Simulation summary

rev-vdW-DF2 gives the reaction Ni(CH2CHCH2)(Cp)* → Ni(CH2CHCH2)* + (Cp)* on Al/Ni-terminated NiAl(110) precovered with 10.7 H per nm² (surface cell area 0.94 nm²) (remark: a lower path may have been missed; DFT didn't follow the whole path) a Ni-C bond length in the transition state (breaking bond) of 2.06 Å, a rigid-slab imaginary frequency at the first-order saddle point, given as a positive number of 116 cm⁻¹, a total net Bader charge of the adsorbed species in the TS geometry of 0.09 e and a zero-point energy correction to the forward activation energy of -0.05 eV.